Computed values

Q: What does DFT (r2SCAN) give for tetragonal ReAlGe (space group I4mm, #107)?
A: The bulk modulus B0 is 207 GPa.

Task: estimate the DFT (r2SCAN) result for orthorhombic YZn2 (space group Imma, #74).
Answer: bulk modulus B0 73 GPa

Task: estimate the r²SCAN+rVV10 result for monoclinic ordered SnSe0.5S0.5 (space group P21/m, #11).
Answer: bulk modulus B0 32 GPa

Task: estimate the DFT (r2SCAN) result for orthorhombic Ba2LaYPd4 (space group Pmm2, #25).
Answer: bulk modulus B0 32 GPa

Q: What does DFT (r2SCAN) give for monoclinic NbMo3B4 (space group Cm, #8)?
A: The bulk modulus B0 is 309 GPa.

Task: estimate the DFT (r2SCAN) result for Li2GaRhTi2O8 (space group P212121).
Answer: bulk modulus B0 139 GPa

Q: What does DFT (r2SCAN) give for cubic Laves phase ScNi2?
A: The bulk modulus B0 is 156 GPa.

Q: What does DFT (r2SCAN) give for orthorhombic SmPd2Pb (space group Pmma, #51)?
A: The bulk modulus B0 is 82 GPa.